Computed values

- Hf3VN4 (Pm-3m): r2SCAN (remark: not the ground state; doubtful: the cells may be in different spin or electronic states, so their differences needn't come from the stated change) enthalpy of mixing ΔH_mix from the Fm-3m end members HfN and VN -70.07 meV atom⁻¹